{"formula": "La₂O₂(CN₂)", "sg": "P6₃/mmc", "xc": "r2SCAN", "average energy of the polar longitudinal-optic modes [meV]": 60}
{"formula": "ordered Ga₀.₈₇₅Al₀.₁₂₅Sb", "sg": "F4̄3m", "xc": "r²SCAN+rVV10 and r²SCAN", "average energy of the polar longitudinal-optic modes [meV]": 30}
{"formula": "MgSiP2", "sg": "Pna21", "xc": "r2SCAN", "average energy of the polar longitudinal-optic modes [meV]": 55}
{"formula": "BeO", "sg": "P4₂/mnm", "xc": "r2SCAN", "average energy of the polar longitudinal-optic modes [meV]": 135}